Crystal	Symmetry	Case	Functional	Result
CdGa3	Cmmm	-1% [010] uniaxial strain	r2SCAN	unit-cell edge length a 6.335 Å; b-axis length 8.225 Å; c-axis length 2.918 Å; D_calc 7.023 g cm⁻³; average distance from each atom to its closest neighbor 2.918 Å; shortest bond length from Ga to its first coordination sphere 2.918 Å
BaLa2O4	Cmcm	+1.5% [100] uniaxial strain, lateral dimensions fixed	GW (G0W0 from r2SCAN)	calculated Eg^dir 3.985 eV
Ni2In	Cmcm	+3% uniaxial strain along [100]	PBEsol	electronic DOS in a window of about ±0.2 eV centered on the Fermi energy 0.709 states/eV per atom; strain energy per atom 2.221 meV atom⁻¹; uniaxial normal stress (compression negative) 2.035 GPa
YNbIr2Sb2	Pmn2_1	-	PET-MAD-S 1.6 (machine-learned potential)	G_VRH 55.09 GPa; isotropic Young's modulus in the Voigt–Reuss–Hill (VRH) scheme 144.2 GPa; Poisson's ratio (Voigt–Reuss–Hill average) 0.308; vL (polycrystal) 4.389 km/s; shear sound speed (polycrystalline) 2.310 km/s; elastic Debye temperature θD 275.7 K
Hg3PI3	Pm	same cell size and shape as Hg3AsI3	WC	electron band mass 0.09 m0
Mn4Cu3Al	Immm	at 6 GPa	PBEsol	mean atomic volume 10.9 Å³ per atom
Au4MnNiGe2S8	Amm2	-	HSE06	total magnetic moment per atom 0.39 μ_B/atom
CoPt3	P4/mmm	-	EAM (force field)	elastic stiffness constant C44 93.18 GPa; Poisson's ratio (Voigt–Reuss–Hill average) 0.376; vL (polycrystal) 4.327 km/s; shear sound speed (polycrystalline) 1.929 km/s; elastic Debye temperature θD 269.0 K